Calculated properties

The reaction Hf(acnac)* + F* + Hacnac(g) → Hf(acnac)2* + HF(g) (acnac = 4-iminopent-2-en-2-olate) at a top Hf atom (originally bonded to 6 F) on HfF4(100) (1.52 nm² cell) was studied in r2SCAN+rVV10 (remark: not checked against measurements; a state may be metastable), where its ligand-uptake reaction energy equals 0.47 eV.

V_Si near the 4H-SiC/SiO2 interface, SiO2 on both polar faces (6.4 Å from the SiO2/4H-SiC(000-1) interface (C face, interface 2), on the SiC side, site bonded to 4 C) was studied in HSE06 (remark: one site in one model; this method missed its lab check), where its vertical transition level for charge -1 to -2 above the VBM of 4H-SiC equals 2.72 eV, its relaxation energy after the vertical transition from charge -1 to -2 equals 0.32 eV, its vertical transition level for charge -2 to -1 above the VBM of 4H-SiC equals 2.06 eV, its relaxation energy after the vertical transition from charge -2 to -1 equals 0.34 eV and its configuration-coordinate difference ΔQ between the -1 and -2 charge states equals 0.8 amu^½ Å.